DFT results

With r2SCAN+D3(BJ), we obtain for Ba2LaTaO6 in C2/m (-1% isotropic strain within the (001) plane) a volume of 16 Å³/atom.
Calculations on LiN3 in R-3m with GGA-PBEsol (remark: doubtful) yield a hole mass (harmonic mean over directions) of 2.012 m_e.
With GGA-PBEsol, we obtain for CoCuAl in I4mm (-3.6% axial strain along [110] at fixed cross-section) a density of states within about 0.2 eV of the Fermi level of 0.498 states/eV per atom, a mean Fermi velocity of 3.772 10⁵ m/s, a Drude plasma energy (mean over directions) of 4.546 eV, a resistivity times mean free path, ρλ (mean over directions) of 11.35 10⁻¹⁶ Ω m², an energy relative to the unstrained cell of 16.13 meV/atom and a uniaxial stress, positive in tension of -12.97 GPa.
Calculations on PbGe2Br6 in C2/m with GGA-PBEsol (remark: doubtful: it relaxed to a cell whose proportions differ from the given one's by over 8%) yield a mean electronic relative permittivity of 3.647 and a long-wavelength refractive index (mean over directions) of 1.910.
With GGA-PBEsol, we obtain for NaBi2TaO6 in R3 (-1.5% biaxial strain in the (10-10) plane) (remark: without LO-TO splitting) a highest zone-center phonon of 715 cm-1.
Calculations on TlHSnF6 in P1 with r²SCAN (remark: doubtful) yield a hole mass (harmonic mean over directions) of 3.036 m_e.
Calculations on Sc2HfNbGe2 in P-4m2 with LDA+SOC (remark: doubtful: it includes the strain energy of another functional's geometry) yield a formation energy of -0.7 eV/atom.
Calculations on Cd3Mg2SeTe4 in I-4m2 with GGA-PBEsol yield a calculated band gap of 1.0 eV.
With WC, we obtain for Nb4InSiC2 in P-6m2 (in the Nb4InGaC2 lattice) a calculated band gap of 0.0 eV.
Calculations on GaHBr in C2/m with WC yield a volume of 27 Å³/atom.
With GGA-PBEsol, we obtain for NiAgIn4 in P4/mmm (at a pressure of 3 GPa) a volume of 20 Å³/atom.
Calculations on half-Heusler TiCoSb in F-43m (+1.6% isotropic strain within the (001) plane) with PBE0 yield a calculated smallest direct gap of 3.175 eV.